DFT results

TaO₂At [Cmcm]
functional: r²SCAN+rVV10 shifted to the HSE06 gap
theoretical onset above band gap: 0.54 eV
onset of direct absorption at 10 per μm: 1.77 eV
direct absorption at 589 nm: 11 per μm
efficiency of an ideal solar cell 0.5 μm thick by direct absorption: 17.5 %

BaLaAgTeSe2 [Cmcm]
functional: r²SCAN+rVV10
nearest neighbours (Ag–Se): 2.65 Å
nearest neighbours (Ag–Te): 2.79 Å
nearest neighbours (La–Se): 3.04 Å
nearest neighbours (Ba–Se): 3.37 Å

TaNbCrFe [P4mm]
functional: r²SCAN
bulk modulus: 195 GPa

LaYMgIn [F4̄3m]
functional: r²SCAN
remark: metallic, and in good metals electrons carry most of the heat
bulk over shear modulus: 1.73
longitudinal sound speed: 4.06 km/s
transverse sound speed: 2.32 km/s
mean sound speed: 2.58 km/s
Debye temperature: 250 K
minimum lattice thermal conductivity: 0.51 W/(m K)